Within r2SCAN+rVV10//rev-vdW-DF2, N(CH3)2 adsorbed on Al-terminated γ-TiAl(110) precovered with 17.5 Al per nm² (A = 1.37 nm²) (remark: the same calculation in rev-vdW-DF2 missed its lab check on clean surfaces; the slab's lower magnetic state isn't used) is found to have an E$_{f}$ [CH$_{4}$(g)/NH$_{3}$(g)/H$_{2}$(g) reference] of 0.61 eV and a weakening of adsorption relative to the clean surface (positive if weaker) of -0.54 eV.
Within ωB97X-D3(BJ), the complex of Mo(CH$_{3}$)$_{3}$Cl with Al(CH$_{3}$)$_{2}$Cl formed when Mo(CH$_{3}$)$_{2}$Cl$_{2}$ and Al(CH$_{3}$)$_{3}$ exchange ligands in the gas phase (spin triplet) is found to have a r(Al–Cl) for the bond made in the reaction of 2.22 Å and a Mayer bond order of the Al–Cl bond formed in the reaction of 0.74.